At the r²SCAN+rVV10 level, the reaction B-O + H2O → B-OH + H-O of one molecule with one B-O bond in BPSG with an atomic ratio B:P:Si = 3:2:14 (modeled as Si28B6P4O75) (single typical bond, r = 1.35 Å, nearest neighbors 3 O for the attacked B and 1 B + 1 Si for the leaving O, θ = 142° at that O, molecule alongside but not yet reacted) (remark: the glass is a bond-switching model) shows an interatomic distance from the attacked B center to the leaving-group O of 1.35 Å, a distance between the attacked B and the O of the molecule of 3.72 Å, an O(molecule)–H(transferred) distance of 0.98 Å and a distance between the leaving-group oxygen and the transferring hydrogen of 4.34 Å.